Calculated properties

Cr6Al2GaB6 (C2/m) by DFT-PBEsol -> computed band-gap energy 0.00 eV
CrZrN2 (C2/m), ferromagnetic alignment by BLYP -> density of electronic states g(E) within roughly 0.4 eV on either side of the Fermi level 0.384 states/eV per atom, near-EF spin polarization -4.27 %, highest spin magnetic moment among all atomic sites 2.508 μB
ZrTi7N4 (Amm2), +2.4% strain applied along the [100] axis by PET-OMat-S (machine-learned potential) -> energy relative to the unstrained structure 7.126 meV per atom, stress along the uniaxial loading direction (positive for tension) 6.972 GPa
Ti2Pb3 (Fdd2), same cell size and shape as Ti2In3 by DFT-r2SCAN -> density of electronic states g(E) within roughly 0.2 eV on either side of the Fermi level 0.897 states/eV per atom
Ti4C3 (R-3m) by DFT-r2SCAN -> computed band-gap energy 0.00 eV
CsRbOsO4 (I-4) by DFT-HSE06 -> computed minimum direct energy gap 2.703 eV, shear modulus (VRH average) 3.42 GPa, E_VRH 9.52 GPa, C11 25.71 GPa, C12 11.22 GPa, C13 10.20 GPa
CuC2N3 (Cmcm), +2% [001] uniaxial strain, lateral dimensions fixed by rev-vdW-DF2 (remark: doubtful) -> hole conductivity effective mass (directional harmonic mean) 1.102 m₀
CaH2F4 (Fddd) by DFT-HSE06 -> incompressibility 58 GPa